When the band of the O-H stretch of OH bonded to Hf (the 3rd highest in wavenumber of 3 such; one mode per cell) at the reacting site before the step Hf-O-H* + GaMe3 → Hf-O-GaMe2* + CH4 (earlier: HfCl4 binds at O-H and loses Cl as HCl, then H2O replaces the grafted group's Cl with OH, releasing HCl (three times)) on Q³ α-cristobalite SiO<sub>2</sub>(101) surface (4.9 SiOH nm⁻²) (slab model with a cell area of 1.6 nm²) is calculated with rev-vdW-DF2 (remark: such values missed their lab check in r2SCAN+rVV10), the wave number (harmonic) is 3683 cm-1.